Computed values

## (11-20) AuCu5Sn6 surface [R-3, rhombohedral], 7.2 Å slab
r²SCAN results
surface energy: 0.85 J/m²

## (11-20) Ba2SrAg surface [R3m, rhombohedral], 9.0 Å slab
PET-MAD-S 1.6 (machine-learned potential) results
surface energy: 0.42 J/m²

## (110) Rb5Cl4I surface [I4/mmm, tetragonal], 10.1 Å slab
vdW-DF-cx results
remark: doubtful: it includes the strain energy of another functional's geometry
surface energy: 0.16 J/m²

## (101) TiNb2Ga4 surface [I4/mmm, tetragonal], 4.2 Å slab
r2SCAN+SOC results
remark: doubtful: it includes the strain energy of another functional's geometry
surface energy: 1.51 J/m²